Simulation summary

Compound	Symmetry	Case	Functional	Density of states within about 0.2 eV of the Fermi energy [states/eV per atom]
Hf3PtCu2Zn3	P-62m	(10-10) surface plane, 11.8 Å film	HSE06 hybrid DFT	0.642
La2Rh	R-3m	(11-20) surface plane, 10.6 Å film	r²SCAN+SOC	0.925